Calculated properties

r²SCAN+rVV10 predicts that TcHg<sub>2</sub>TlCl<sub>8</sub> (space group #2) has a magnetic moment of 0.00 Bohr magnetons per atom.
r²SCAN+rVV10 predicts that Mo<sub>2</sub>TaTe<sub>6</sub> (space group #12) has a magnetic moment of 0.00 Bohr magnetons per atom.
r²SCAN+U predicts that Co3(AsO4)2 (space group P21/c) has a magnetic moment of 0.00 Bohr magnetons per atom.
DFT-r2SCAN predicts that Re<sub>2</sub>CaBa<sub>3</sub>O<sub>9</sub> (space group #164) has a magnetic moment of 0.00 Bohr magnetons per atom.
r²SCAN+U+rVV10 predicts that W<sub>6</sub>NaCCl<sub>18</sub> (space group #1) has a magnetic moment of 0.12 Bohr magnetons per atom.
DFT-r2SCAN predicts that Al<sub>2</sub>CuRh<sub>4</sub>Fe (space group #123) has a magnetic moment of 0.60 Bohr magnetons per atom.
r²SCAN+rVV10 gives PaBi<sub>2</sub>Na<sub>2</sub>Se<sub>6</sub> (space group #12) a magnetic moment of 0.09 Bohr magnetons per atom.
r²SCAN+U gives BaGd2CrO5 (space group Immm) a magnetic moment of 1.32 Bohr magnetons per atom.
r²SCAN+rVV10 gives C<sub>10</sub>H<sub>9</sub>ClCuN<sub>2</sub>O<sub>5</sub> (space group #12) a magnetic moment of 0.04 Bohr magnetons per atom.
DFT-r2SCAN gives Cu<sub>3</sub>Pt<sub>12</sub>Ni (space group #123) a magnetic moment of 0.00 Bohr magnetons per atom.
DFT-r2SCAN predicts that ZnMn<sub>4</sub>Ta (space group #216) has a magnetic moment of 0.00 Bohr magnetons per atom.
r²SCAN+U predicts that Co<sub>2</sub>Sr<sub>3</sub>O<sub>5</sub>Cl<sub>2</sub> (space group #44) has a magnetic moment of 0.00 Bohr magnetons per atom.
r²SCAN+U gives Np2BrCl5 (space group Pm) a magnetic moment of 1.00 Bohr magnetons per atom.
DFT-r2SCAN gives Ga<sub>3</sub>Ir<sub>4</sub>NiLa<sub>2</sub> (space group #115) a magnetic moment of 0.10 Bohr magnetons per atom.
DFT-r2SCAN predicts that Ag<sub>3</sub>Pd<sub>6</sub>Mn (space group #11) has a magnetic moment of 0.00 Bohr magnetons per atom.
DFT-r2SCAN gives Al<sub>3</sub>Ni<sub>12</sub>Si (space group #123) a magnetic moment of 0.19 Bohr magnetons per atom.
DFT-r2SCAN predicts that Hg2CuTeO6 (space group No. 12) has a magnetic moment of 0.00 Bohr magnetons per atom.
DFT-r2SCAN gives Cu<sub>2</sub>MgSr<sub>2</sub> (space group #71) a magnetic moment of 0.06 Bohr magnetons per atom.
DFT-r2SCAN predicts that Gd3NSe3 (space group Pnma) has a magnetic moment of 1.00 Bohr magnetons per atom.
DFT-r2SCAN gives Al<sub>3</sub>AgY<sub>3</sub> (space group #12) a magnetic moment of 0.08 Bohr magnetons per atom.
r²SCAN+rVV10 predicts that Cs2VSe2S (space group C2/m) has a magnetic moment of 0.00 Bohr magnetons per atom.
DFT-r2SCAN predicts that AuCoSc<sub>2</sub> (space group #123) has a magnetic moment of 0.00 Bohr magnetons per atom.
DFT-r2SCAN predicts that In<sub>7</sub>Pt<sub>2</sub>Ce (space group #139) has a magnetic moment of 0.00 Bohr magnetons per atom.
DFT-r2SCAN gives K3Li2TlF9 (space group P-3m1) a magnetic moment of 0.07 Bohr magnetons per atom.
DFT-r2SCAN predicts that Al<sub>2</sub>PdIrCo<sub>2</sub>Mn<sub>2</sub> (space group #115) has a magnetic moment of 1.16 Bohr magnetons per atom.
DFT-r2SCAN predicts that BaN<sub>2</sub> (barium pernitride) (space group #15) has a magnetic moment of 0.00 Bohr magnetons per atom.
DFT-r2SCAN predicts that FePaAsN (space group #129) has a magnetic moment of 0.74 Bohr magnetons per atom.
r²SCAN+U predicts that VSrKF<sub>6</sub> (space group #163) has a magnetic moment of 0.22 Bohr magnetons per atom.
r²SCAN+U predicts that MnCuO<sub>3</sub>F (space group #12) has a magnetic moment of 0.50 Bohr magnetons per atom.
DFT-r2SCAN gives Pd<sub>8</sub>CrMg<sub>2</sub> (space group #12) a magnetic moment of 0.00 Bohr magnetons per atom.
r²SCAN+U gives FeSeO<sub>4</sub>·H<sub>2</sub>O (space group #15) a magnetic moment of 0.00 Bohr magnetons per atom.
r²SCAN+U predicts that PaNp2O6 (space group Immm) has a magnetic moment of 0.00 Bohr magnetons per atom.